Simulation summary

MoRe [Pm-3m, #221] | PW91 (remark: doubtful: it includes the strain energy of another functional's geometry) | structural energy difference relative to the Cmm2 form: -22.43 meV per atom